DFT results

At the r2SCAN+rVV10 level, a Cl atom (in Cl3Si; bonded to Si; Cl-Si 2.21 Å) of the adsorbed product of the step N-H* + SiCl4 → N-SiCl3* + HCl on NH2/H-terminated AlN(10-10) (one NH2 on each top-layer Al, one H on each top-layer N) (coverage 1.08 per nm²) (remark: the product may have lower forms) shows a height above the adsorbate-free surface's top heavy atom of 2.4 Å.
At the HISS level, Sn replacing Hf (Sn_Hf) in hafnon (HfSiO4) (net spin 1 μB at charge +1 and 0 μB at charge 0) (remark: from an extrapolated curve; such values missed their lab check) shows a relaxation energy (charge +1, from the geometry of charge 0) of 1.37 eV and a Huang Rhys factor (charge +1, from the geometry of charge 0) of 38.
At the r2SCAN level, the H-Sn pair (H_i–Sn_Hf) in monoclinic HfO2 in P21/c (net spin 0 μB at charge -1 and 1 μB at charge -2, in a metastable form at charge -2) (remark: one charge is never the lowest (negative U); the pair isn't bound at some charges; from an extrapolated curve; such values missed their lab check) shows a relaxation energy (charge -2, from the geometry of charge -1) of 0.83 eV and a Huang Rhys factor (charge -2, from the geometry of charge -1) of 18.
At the r2SCAN-D4/SMD//B3LYP-D4 level, hydrated F⁻ and NH4⁺ cleaving the Ge-Ge bond of Ge(GeH3)3-GeH3, a cluster model of Ge (3 further explicit waters, etchant at 1 mol/L, its parts already together, direct path with no adduct) (remark: this method missed its lab check; no saddle was found, so a constrained structure stands in for it) shows a Gibbs energy of the first transition state relative to the separated reactants (Ge-F forms and Ge-Ge breaks, 25 °C) of 154.8 kJ/mol.